Calculations on interstitial F (2.6 Å into the monoclinic HfO2(010) from the electrode's outer plane; nearest its centre are F at 0.0 Å, Hf at 2.0 Å and Hf at 2.1 Å) in a stack of monoclinic HfO2(010) between TiN(001) electrodes with 3.7 more O per nm² with PBEsol on r2SCAN geometries (remark: atoms' shifts narrowly missed their lab check; one small model of the interface; includes a wider rearrangement of the stack) yield a defect-induced initial-state N 1s core-level shift for one atom 2.7 Å from the defect center of 0.02 eV, a defect-induced initial-state O 1s core-level shift for one atom 2.8 Å from the defect center of 0.03 eV, a defect-induced initial-state O 1s core-level shift for one atom 2.9 Å from the defect center of 0.17 eV, a defect-induced initial-state Ti 2p core-level shift for one atom 3.2 Å from the defect center of -0.04 eV, an initial-state ΔBE(Ti 2p) due to the defect (single atom, lower ΔBE of 2 site types 3.3 Å from defect center) of -0.05 eV and an initial-state Ti 2p BE shift due to the defect for the atom with the higher of 2 distinct values 3.3 Å from its center of 0.20 eV.